First-principles data

According to DFT (PBEsol), ZnGa2PoTe3 in Cm has a mean distance from Po to its 3 nearest neighbours of 2.724 Å and a mean distance from Te to its 3 nearest neighbours of 2.646 Å.